TiZnO3 [C2/m] by GGA-PBEsol => Debye temperature from elastic constants 443.6 K
Hf2Pb3O7 [I4/mmm] by SevenNet-l3i5 (machine-learned potential) (remark: without LO-TO splitting) => top zone-centre optical mode 665 1/cm
GeSi2N4 [Pm], -1% biaxial strain in the (100) plane by GFN1-xTB (tight binding) => volume per atom 12 Å³ per atom
SnHfO4 [Pmmm], on the lattice of HfTiO4 by GGA-PBEsol => mean nearest-neighbor separation 2.018 angstrom, average distance from the Sn site to its 6 nearest neighbors 2.021 angstrom
PtZrSe2Te2, 2D sheet, -1.5% biaxial strain in its plane by revTPSS (remark: doubtful) => electron affinity χ 4.5 eV
HgCdTe2 [P3m1] by Stillinger-Weber (force field) => frequency of the lowest Γ-point optical mode (negative values denote imaginary frequencies) 45.33 1/cm
GaP [Pa-3], on the lattice of GaAs by PET-OMAD-S (machine-learned potential) => frequency of the lowest Γ-point optical mode (negative values denote imaginary frequencies) 84.93 1/cm
ZnTe [F-43m], +3.6% biaxial strain in the (001) plane by GW (G₀W₀@LDA) => theoretical Eg^dir 1.369 eV [measured: unstrained ZnTe (F-43m): band gap 2.26 eV (298 K)]
MgVAsO6 [Cm], at 1.5 GPa by HSE06 => theoretical Eg^dir 3.871 eV
Zn5Mg3O8 [Pm], +2% uniaxial strain along [001], other dimensions held by GGA-PBE => theoretical energy band gap 1.5 eV
Cu2AgWTi [I4mm] by rev-vdW-DF2 => volume per atom 15 Å³ per atom
W4S5Se3 [Pm], -1% biaxial strain in the (001) plane by GFN1-xTB (tight binding) => theoretical energy band gap 1.5 eV